At the GFN1-xTB (tight binding) level, ordered Ga$_{0.6}$In$_{0.4}$P in R3m shows a shear modulus (VRH average) of 33.98 GPa, an isotropic Young's modulus in the Voigt–Reuss–Hill (VRH) scheme of 87.96 GPa, a C$_{11}$ of 118.9 GPa, a C$_{12}$ of 47.73 GPa, a C$_{13}$ of 42.43 GPa and a C$_{33}$ of 139.4 GPa.